First-principles data

Compound, Symmetry, System, Method, Remark, Result
K2SnBr6, "P2_1/c, No. 14", -, PW91, doubtful: it includes the strain energy of another functional's geometry, energy relative to the Fm-3m phase -17.39 meV/atom
K2SnCl6, P21/c, -, MACE-MPA-0+D3(BJ) (machine-learned potential), -, energy relative to the Fm-3m phase -4.60 meV/atom
Rb2S, "Pnma, No. 62", -, PBE, doubtful: it includes the strain energy of another functional's geometry, energy relative to the Fm-3m phase 28.34 meV/atom
Al2Cu, "P4/mmm, No. 123", -, EAM (force field), -, energy relative to the Fm-3m phase -14.44 meV/atom
BaSrZr2O6, "P4/mmm, No. 123", -, rigid-ion Morse (force field), -, energy relative to the Fm-3m phase -1.76 meV/atom
Ba2AlTaO6, "Fm-3m, No. 225", starting from the R-3 structure, RPBE, -, energy relative to the Fm-3m phase 0.01 meV/atom; ν_VRH 0.240; longitudinal sound velocity vl (polycrystalline) 6.140 km s⁻¹; transverse acoustic velocity vT in polycrystalline form 3.592 km s⁻¹; elastic-constant Debye temperature TD 501.0 K
Cu2Te, C2/c, -, rVV10, doubtful: it includes the strain energy of another functional's geometry, energy relative to the Fm-3m phase -13.15 meV/atom
ZrS2, I41/amd, -, PET-MAD-S 1.6 (machine-learned potential), -, energy relative to the Fm-3m phase -188.6 meV/atom